Formula & Symmetry & System & Method & Result \\
\hline
barium selenide Ba2Se3 & P-1 & (010) face, 19.6 Å film & HISS & IP 4.10 eV \\
RbZn2BO3Br2 & R32 & Se_{Br}, 1 in 8 & r²SCAN & net μ_spin per cell 1 μB; max. atomic spin moment m_s 0.526 μB \\